Simulation summary

Calculations on LaNiNb$_{2}$O$_{7}$I (P4/mmm, No. 123) with MS-PBEl yield an average DOS within approximately ±0.4 eV of the Fermi level of 0.131 states/eV per atom. Calculations on MnFe2Ni8 (C2/m) (+2.4% uniaxial strain along [100]) with r²SCAN yield an average DOS within approximately ±0.4 eV of the Fermi level of 0.753 states/eV per atom, a spin polarization P close to the Fermi level of -60.64 % and a largest local spin magnetic moment μ$_{spin}$ of 3.567 Bohr magnetons. Calculations on Mn3AuN (P-4m2) with DFT-LDA yield an average DOS within approximately ±0.4 eV of the Fermi level of 0.958 states/eV per atom and a largest local spin magnetic moment μ$_{spin}$ of 3.087 Bohr magnetons. With DFT-LDA, we obtain for Si3CGe2 (P-4m2) an average DOS within approximately ±0.4 eV of the Fermi level of 0.094 states/eV per atom. With r2SCAN+SOC, we obtain for CsTlTcFCl$_{5}$ (Imm2, No. 44) an average DOS within approximately ±0.4 eV of the Fermi level of 0.859 states/eV per atom. With r²SCAN, we obtain for MoWCoNi2Si4 (C2) (at 4 GPa) an average DOS within approximately ±0.4 eV of the Fermi level of 0.445 states/eV per atom. With rVV10, we obtain for Ca$_{2}$LaAg$_{2}$Ga$_{7}$ (R$\bar{3}$m, No. 166) (same cell size and shape as Ca$_{2}$LaAg$_{2}$Al$_{7}$) an average DOS within approximately ±0.4 eV of the Fermi level of 0.397 states/eV per atom. With r2SCAN+rVV10, we obtain for Ni$_{5}$In$_{2}$ (Cccm, No. 66) (under biaxial strain of -1.5% in the (001) plane) an average DOS within approximately ±0.4 eV of the Fermi level of 0.881 states/eV per atom, an E$_{strain}$ of 4.961 meV per atom and an average in-plane stress (σ$_{xx}$ + σ$_{yy}$)/2 (tensile > 0) of -4.055 GPa. With DFT-LDA, we obtain for Au2AgPd7Sn2 (Cm) an average DOS within approximately ±0.4 eV of the Fermi level of 0.465 states/eV per atom. With r²SCAN, we obtain for Nb$_{15}$In (Pm$\bar{3}$m, No. 221) (shear strain of +1.5% between the [001] and [110] directions) an average DOS within approximately ±0.4 eV of the Fermi level of 1.065 states/eV per atom, an E$_{strain}$ of 0.441 meV per atom and a τ$_{shear}$ of 0.479 GPa. With GGA-PBEsol, we obtain for Pb6Zn2TeSSe6 (I4mm) an average DOS within approximately ±0.4 eV of the Fermi level of 0.101 states/eV per atom. Calculations on InSb$_{4}$Se$_{7}$ (P$\bar{3}$m1, No. 164) with rev-vdW-DF2 yield an average DOS within approximately ±0.4 eV of the Fermi level of 0.248 states/eV per atom. Calculations on CaY$_{3}$Al$_{8}$ (R3m, No. 160) (under biaxial strain of -3% in the (0001) plane) with r²SCAN yield an average DOS within approximately ±0.4 eV of the Fermi level of 0.492 states/eV per atom, an E$_{strain}$ of 20.17 meV per atom and an average in-plane stress (σ$_{xx}$ + σ$_{yy}$)/2 (tensile > 0) of -5.632 GPa. With r²SCAN, we obtain for La2PdGa3 (Fmmm) an average DOS within approximately ±0.4 eV of the Fermi level of 0.699 states/eV per atom. With GGA-PBEsol, we obtain for FeCo$_{2}$B (Pnma, No. 62) (under biaxial strain of -0.5% in the (100) plane) an average DOS within approximately ±0.4 eV of the Fermi level of 0.954 states/eV per atom, a spin polarization P close to the Fermi level of -49.09 %, a largest local spin magnetic moment μ$_{spin}$ of 2.270 Bohr magnetons, an E$_{strain}$ of 0.281 meV per atom and an average in-plane stress (σ$_{xx}$ + σ$_{yy}$)/2 (tensile > 0) of -1.073 GPa. With r²SCAN, we obtain for Zr$_{3}$Co$_{4}$Si$_{4}$ (Immm, No. 71) (under biaxial strain of -0.8% in the (001) plane) an average DOS within approximately ±0.4 eV of the Fermi level of 0.640 states/eV per atom, an E$_{strain}$ of 2.161 meV per atom and an average in-plane stress (σ$_{xx}$ + σ$_{yy}$)/2 (tensile > 0) of -3.163 GPa. Calculations on TiFe6Ge4Si2 (P6/mmm) with HSE (remark: doubtful: this method may have relaxed the cell to another structure than the given one) yield an average DOS within approximately ±0.4 eV of the Fermi level of 0.284 states/eV per atom and a largest local spin magnetic moment μ$_{spin}$ of 2.877 Bohr magnetons. Calculations on Cr$_{5}$B$_{3}$ (I4/mcm, No. 140) (under biaxial strain of +0.75% in the (001) plane) with GGA-PBEsol yield an average DOS within approximately ±0.4 eV of the Fermi level of 0.805 states/eV per atom, an E$_{strain}$ of 1.924 meV per atom and an average in-plane stress (σ$_{xx}$ + σ$_{yy}$)/2 (tensile > 0) of 4.617 GPa. Calculations on CoNi$_{5}$Si$_{6}$ (Pmm2, No. 25) with GGA-PBEsol yield an average DOS within approximately ±0.4 eV of the Fermi level of 0.284 states/eV per atom. Calculations on Fe$_{5}$GaIn$_{2}$ (P4/mmm, No. 123) with r²SCAN yield an average DOS within approximately ±0.4 eV of the Fermi level of 0.614 states/eV per atom, a spin polarization P close to the Fermi level of -56.04 % and a largest local spin magnetic moment μ$_{spin}$ of 2.972 Bohr magnetons. With GGA-PBEsol, we obtain for HfSi5CGe5 (P3m1) an average DOS within approximately ±0.4 eV of the Fermi level of 0.377 states/eV per atom. Calculations on FeCo$_{3}$Ni (Pmm2, No. 25) with GGA-PBEsol (remark: not the ground state) yield an average DOS within approximately ±0.4 eV of the Fermi level of 1.467 states/eV per atom, a spin polarization P close to the Fermi level of 2.91 % and a largest local spin magnetic moment μ$_{spin}$ of 2.049 Bohr magnetons. Calculations on CaEu2Al6Ge6 (P-31m) (-4.5% biaxial strain in the (0001) plane) with GGA-PBEsol yield an average DOS within approximately ±0.4 eV of the Fermi level of 0.918 states/eV per atom, a spin polarization P close to the Fermi level of 86.38 %, a largest local spin magnetic moment μ$_{spin}$ of 6.527 Bohr magnetons, an E$_{strain}$ of 45.08 meV per atom and an average in-plane stress (σ$_{xx}$ + σ$_{yy}$)/2 (tensile > 0) of -8.061 GPa. With HSE, we obtain for Sc$_{4}$ZrTaCo$_{6}$ (I4/mmm, No. 139) an average DOS within approximately ±0.4 eV of the Fermi level of 0.336 states/eV per atom, a spin polarization P close to the Fermi level of 33.09 % and a largest local spin magnetic moment μ$_{spin}$ of 1.609 Bohr magnetons.